DFT results

Compound; Symmetry; Functional; Difference between the lowest direct and fundamental band gaps (E_dir − E_g) from G₀W₀ on top of HSE06 [eV]
chalcopyrite CuAlSe2; I-42d; G0W0 from HSE06; 0.00